Calculated properties

Within r2SCAN meta-GGA, Ti$_{3}$PdC in Cmcm is found to have a bulk modulus B$_{0}$ of 168 GPa.

Within r²SCAN+rVV10, K$_{2}$Sc$_{2}$Bi$_{2}$Se in I4/mmm is found to have a ρλ product along the least favorable axis of 102 ×10⁻¹⁶ Ω m².

SrCa2Pt7B2 in R-3m was studied in r2SCAN meta-GGA, where its average QTAIM atomic volume of Sr equals 15.5 Å^3, its average QTAIM atomic volume of Ca equals 13.4 Å^3, its average QTAIM atomic volume of Pt equals 20.9 Å^3 and its average QTAIM atomic volume of B equals 6.4 Å^3.

RbTlI$_{2}$ in R$\bar{3}$m was studied in r²SCAN+rVV10, where its ΔE$_{hull}$ equals 18 meV/atom, its cohesive energy of the solid equals 2.72 eV atom⁻¹, its ρ$_{calc}$ equals 4.97 g/cm³ and its ΔE$_{f}$ with SOC equals -1.149 eV atom⁻¹.

Mg$_{6}$Ir$_{2}$Cu in P$\bar{3}$m1 was studied in r2SCAN meta-GGA, where its ρλ product along the least favorable axis equals 16.7 ×10⁻¹⁶ Ω m².

Ag$_{5}$Se in Cmmm was studied in r2SCAN meta-GGA, where its bulk modulus B$_{0}$ equals 89 GPa.

Rh$_{4}$Zn$_{5}$Ge in C2/m was studied in r2SCAN meta-GGA, where its bare conduction-electron plasma energy E$_{p}$ equals 4.73 eV, its minimum unscreened plasma energy over polarizations equals 3.48 eV, its energy of the lowest plasmon mode equals 16.05 eV, its localised surface plasmon Q factor (−ε$_{1}$/ε$_{2}$) for 633 nm light equals 0.09, its opaque-surface solar absorptance α$_{sol}$ equals 42 % and its T$_{lum}$ (film thickness 10 nm) equals 27 %.

Within r²SCAN+U, Li12Mo5O17 in P-1 is found to have a C$_{24}$ of 10.6 GPa, a C$_{25}$ of 2.5 GPa, a C$_{26}$ of 17.2 GPa, a C$_{34}$ of 5.1 GPa, a C$_{35}$ of 5.5 GPa and a C$_{36}$ of -1.7 GPa.

Sb$_{2}$Te$_{3}$ (antimony telluride) in Fdd2 was studied in r²SCAN+rVV10, where its reflectivity (450 nm) equals 66 %, its reflectivity (550 nm) equals 66 %, its reflectivity (633 nm) equals 64 % and its reflectivity (650 nm) equals 64 %.

La$_{3}$RuAu in Pnma was studied in r2SCAN meta-GGA, where its ρλ product along the least favorable axis equals 39.7 ×10⁻¹⁶ Ω m².

Na$_{2}$Fe$_{3}$Cl$_{8}$ in R$\bar{3}$ was studied in r²SCAN+U, where its Pugh's ductility index (B/G) equals 2.44, its longitudinal sound velocity v$_{L}$ equals 3.99 km s⁻¹, its speed of sound (transverse waves) equals 2.05 km s⁻¹, its Debye velocity equals 2.30 km s⁻¹, its Debye temperature equals 240 K and its minimum lattice contribution to the thermal conductivity equals 0.55 W/m-K.

Within r²SCAN+rVV10, YSb$_{2}$ in Cmce is found to have an Y 4d partial density of states at the Fermi level per eV per Y atom of 0.15, a Sb 5s partial density of states at the Fermi level per eV per Sb atom of 0.023 and a Sb 5p partial density of states at the Fermi level per eV per Sb atom of 0.26.

Within r2SCAN meta-GGA, L12 ErPt$_{3}$ is found to have a bare conduction-electron plasma energy E$_{p}$ of 5.08 eV, an energy of the lowest plasmon mode of 10.33 eV, an opaque-surface solar absorptance α$_{sol}$ of 45 %, a T$_{lum}$ (film thickness 10 nm) of 14 % and a mean interband ε″ (800–2500 nm) of 17.

SrFe$_{4}$O$_{8}$ in P$\bar{1}$ was studied in HSE06 hybrid DFT, where its size of the largest magnetic moment inside any iron atomic sphere equals 4.05 μB and its size of the largest magnetic moment inside any oxygen atomic sphere equals 0.18 μB.

Within r2SCAN meta-GGA, TeBr$_{2}$ (tellurium dibromide) in P1 is found to have an electronic band gap at the r2SCAN level without SOC of 1.53 eV.

1T-Gd2CCl2 in P-3m1 was studied in r²SCAN+rVV10, where its average QTAIM charge of Gd equals 1.81 e, its average QTAIM charge of C equals -2.14 e and its average QTAIM charge of Cl equals -0.74 e.